(0001)-oriented alpha-quartz silica surface, 10.9 Å film | DFT-PBEsol | VBM depth below vacuum 8.37 eV [observed: SiO2 (amorphous): ionisation energy 9.4 eV]
(001)-oriented HZO surface (P21, No. 4), 5.2 Å film | WC | EA 0.96 eV